Simulation summary

Sr13Ca2 in P-1
functional: r²SCAN
bulk modulus K: 12 GPa

tetragonal Ca2ZrPd9 in #123
functional: r²SCAN
bulk modulus K: 126 GPa

Y4AlSe2 in Cmcm
functional: r²SCAN+rVV10
bulk modulus K: 70 GPa

triclinic YFeSn2 in #2
functional: r²SCAN
bulk modulus K: 64 GPa